Computed values

Co7Ti4Si6 in Im-3m, lattice fixed to that of Ti4Co7Ge6 | DFT-PBEsol | mean nearest-neighbour distance 2.422 Å | average distance from the Si site to its 5 nearest neighbors 2.353 Å
HfN in Fm-3m, lattice fixed to that of InN | DFT-PBE | mean nearest-neighbour distance 2.350 Å | average distance from the Hf site to its 6 nearest neighbors 2.350 Å